Simulation summary

At the OFR2 level, BaCu$_4$As$_2$ in R$\bar{3}$m, No. 166 shows a D(E) averaged from about 0.2 eV below to about 0.2 eV above E$_F$ of 0.268 states/eV per atom.
According to AM05+SOC, 1T-VSe$_2$ (+2% uniaxial strain parallel to [0001]) has a calculated band gap of 0.0 eV.